MACE-MPA-0 (machine-learned potential) run on Ge5STe4 (Cm) (remark: without LO-TO splitting) finished: highest Γ-point phonon frequency = 223 cm-1
PET-OMAD-S (machine-learned potential) run on AuCuSn2 (P-3m1) (remark: without LO-TO splitting) finished: highest Γ-point phonon frequency = 208 cm-1
PET-OMat-S (machine-learned potential) run on TiPdAlAs (Pmn21) (remark: without LO-TO splitting) finished: highest Γ-point phonon frequency = 303 cm-1
MACE-MPA-0 (machine-learned potential) run on Fe2PtPd (Pmmm) (remark: without LO-TO splitting) finished: highest Γ-point phonon frequency = 203 cm-1